Task: estimate the HSE06 result for the (100) facet of CaNi2O5 (calcium nickel oxide) (Pmmn, #59) (5.4 Å film).
Answer: maximum local spin moment 0.791 μ_B

Q: What does HSE06 give for SrLaVO4 (strontium lanthanum vanadium oxide) (Cmcm, #63)?
A: The maximum local spin moment is 1.566 μ_B.

Task: estimate the r2SCAN result for CoSb2F12 (cobalt(II) hexafluoroantimonate) (P-1, #2).
Answer: maximum local spin moment 2.711 μ_B

Q: What does HSE06 give for the (100) facet of TiMnO4 (titanium manganese oxide) (I-4m2, #119) (5.6 Å film)?
A: The maximum local spin moment is 2.520 μ_B.

Q: What does revTPSS give for CsFeS2O8 (P-3, #147) (remark: not the ground state)?
A: The maximum local spin moment is 4.079 μ_B.

Task: estimate the HSE06 result for a Mn-for-Ir substitution in Ir4Cu3O12 (iridium copper oxide) (Im-3, #204) (1 in 8).
Answer: maximum local spin moment 2.878 μ_B

Q: What does r2SCAN+D3(BJ) give for a neutral Cu interstitial in BaSe2O5 (C2/c) (32-atom cell) (remark: doubtful)?
A: The maximum local spin moment is 0.176 μ_B.

Task: estimate the HSE12 result for the (11-20) facet of Tl2MnSnCl6 (thallium manganese tin chloride) (R-3, #148) (14.8 Å film) (remark: not the ground state; doubtful: the result may have an error that comes from the set-up or the analysis).
Answer: maximum local spin moment 4.581 μ_B

Task: estimate the HSE06 result for the (100) facet of SrCrMn2F8 (strontium chromium manganese fluoride) (Cmmm, #65) (7.0 Å film) (remark: not the ground state).
Answer: maximum local spin moment 4.395 μ_B

Q: What does HISS give for a Cr-for-Ta substitution (site 1 of 2) in 4Hc-tantalum diselenide (1 in 12)?
A: The maximum local spin moment is 3.184 μ_B.

Q: What does OFR2 give for Zr12Si4O31F (Cm, #8)?
A: The maximum local spin moment is 0.492 μ_B.

Q: What does PBEsol give for the (010) facet of Mn2GeO4 (manganese orthogermanate) (Pbam, #55) (9.3 Å film) (remark: not the ground state; doubtful: the result may have an error that comes from the set-up or the analysis)?
A: The maximum local spin moment is 4.171 μ_B.